| Compound | Space group | Case | Theory | Remark | Result |
|---|---|---|---|---|---|
| hcp hafnium metal | P63/mmc, #194 | after r2SCAN structural relaxation | PBEsol | - | mean Fermi velocity 4.84 ×10⁵ m/s |
| a-SiO2 (4.1 OH/nm²) | - | bis(cyclopentadienyl)ruthenium adsorbed, at a gas pressure of 10 Pa, in a 1.45 nm² simulation cell | transition-state theory on ωB97M-V//r2SCAN+rVV10 | not checked against measurements; one patch of a glass that a learned potential made; the slab has a lower form | log10 of the equilibrium fractional coverage by the intact molecule, ignoring reactions (250 °C) -3.5 |
| reaction Ta(CF3)F4(g) → TaF4(g) + CF3(g) | - | - | PBE0-D3(BJ)//ωB97X-D3(BJ) | not checked against measurements | bond dissociation energy at 0 K 2.55 eV |
| gas-phase reaction ZnCl(OEt) → ZnCl(OH) + C2H4 | - | - | transition-state theory on r2SCAN-D4//PBE0-D3(BJ) | not checked against measurements | log10 of the high-pressure rate constant in s⁻¹ (200 °C) -12.7; log10 of the high-pressure rate constant in s⁻¹ (300 °C) -8.1; log10 of the high-pressure rate constant in s⁻¹ (400 °C) -4.9 |